Simulation summary

When ScZn2 [P63/mmc, hexagonal] is calculated with PBEsol with the coupling to phonons, the electronic heat capacity coefficient γel is 10.67 mJ/(mol K²).
We ran PBEsol with the coupling to phonons on sodium auride [R-3m, rhombohedral] and found that its electronic heat capacity coefficient γel is 1.69 mJ/(mol K²).